According to DFT-r2SCAN, a Ga atom (bonded to 5 O; 2.60 Å from the defect) at interstitial H (charge +1; as a hydroxyl; nearest metals Ga at 2.3 Å, Ga at 2.4 Å, Ga at 2.6 Å, Ga at 3.3 Å and Ga at 3.3 Å) in amorphous gallium zinc oxide with an atomic Ga:Zn ratio of 2:1 (remark: not checked against measurements; a learned potential made the glass; without the cell's charged background, about 0.2 eV higher per unit of positive charge; with the core hole its sign may differ) has an initial-state Ga 1s binding-energy shift (relative to its element's mean in the defect-free film) of 0.18 eV and an initial-state Ga 1s binding-energy shift (relative to the same atom without the defect) of 0.14 eV.